{"compound": "supported Ag_6 on the bare CoSi₂(111) surface terminated by the Si-Co-Si trilayer", "system": "putative global minimum, unreacted with the surface", "method": "RPBE", "remark": "the same calculation in r2SCAN+rVV10 missed its lab check", "island binding energy per atom with respect to well-separated adatoms (> 0 if bound) [eV]": -0.31, "energy to remove one atom from the cluster as an isolated adatom [eV]": -0.37, "excess energy per atom relative to the bulk metal [eV]": -0.05, "Eb = (E_slab + n E_atom − E_cluster/slab)/n [eV]": 2.06, "reaction energy for dissociation into adsorbed fragments of 4 and 2 atoms [eV]": -0.17, "reaction energy for dissociation into adsorbed fragments of 3 and 3 atoms [eV]": -0.14}